Simulation summary

According to r2SCAN+rVV10, Ca10Bi4O3 (I4/mmm) has a shear modulus G of 27 GPa and a modulus of elasticity in tension of 69 GPa.
At the DFT (r2SCAN) level, tetragonal PdB2O4(211) (I-42d) (remark: may be polar) shows a surface energy per unit area of 1.30 J m-2.